{"compound": "P replacing Si at a Si dangling bond with two C and one N back bonds near the 4H-SiC(11-20)/nitrided SiO2 interface", "system": "0.7 Å on the 4H-SiC side of interface 1", "method": "HSE06", "remark": "one site in one model", "total spin moment in charge state 0 [μB]": 0.00, "shortest interatomic distance from the P atom to a bonded neighbour, N, charge state 0 [Å]": 1.769, "IAO charge on the phosphorus atom (q = 0) [e]": 0.69}